{"formula": "beta-Al2TiO5", "sg": "Cmcm", "case": "+2% uniaxial strain along [001]", "xc": "TASK", "calculated smallest valence-to-conduction band gap at the same k-point [eV]": 4.135}